Computed values

compound, symmetry, system, method, remark, result
Ba3Ta2O8, R-3m, "gap: HSE06, wavelength: 420, thickness: 500", "r2SCAN with independent particles and HSE06's gap, at long wavelengths", -, independent-particle refractive index in the long-wavelength limit 1.878; independent-particle birefringence Δn in the long-wavelength limit 0.020
Bi4SnTe7, P-3m1, -, r2SCAN+rVV10, -, "aa component of the lattice thermal conductivity tensor at 300 K (BTE with r2SCAN force constants) 1.64 W/(m·K); b-axis lattice thermal conductivity at 300 K from the Boltzmann transport equation with r2SCAN 1.64 W/(m·K); c-axis κ_lat at 300 K from first-principles Boltzmann transport (r²SCAN) 0.57 W/(m·K); mean free path above which phonons carry half of the heat at 300 K (Boltzmann transport, r²SCAN) 21.6 nm; direction-averaged phonon thermal conductivity of the isotopically pure crystal at 300 K from the Boltzmann transport equation with r2SCAN 1.29 W/(m·K); relative weight of four-phonon processes in the scattering of heat-conducting phonons at 300 K (r2SCAN Boltzmann transport) 8.4 %"
Ti2CN, P4/mmm, -, r2SCAN, -, calculated band gap 0.00 eV
In2Sb4Se9, P-3c1, -, HSE06+D3, -, calculated band gap 0.22 eV
Li2SnSe3, Cc, -, r2SCAN+rVV10, -, r2SCAN Boltzmann-transport lattice thermal conductivity κl along the best-conducting direction at 300 K 3.72 W/(m·K)
Fe2Mo3O12, Pbcn, -, derived from displacements and Berry phases for the dielectric response (r2SCAN+U+rVV10), -, ω_min of the polar optical modes 64 cm⁻¹
V6Cr5Al, Immm, -, r2SCAN, -, bulk modulus B0 126 GPa
Ti2Mo2C3, C2/m, -, r2SCAN, -, ρ_calc 6.76 g cm⁻³; E_compound − E_competing phases 35 meV/atom; DOS at the Fermi level 0.35 per eV per atom
PmMgIn2, P4/mmm, -, r2SCAN+rVV10, 4f levels left out, calculated band gap 0.00 eV
ZnInAsTe, R3m, -, r2SCAN's bands fitted to HSE06's (with spin-orbit coupling), -, "energy gap Eg of the band structure used, at the HSE06+SOC level 0.74 eV"
Co2Al2Si, P-3m1, -, r2SCAN, -, shear elastic modulus 105 GPa; tensile modulus 264 GPa
Mo3Ir, Pm-3n, (100) surface, PBEsol, -, electron work function 4.58 eV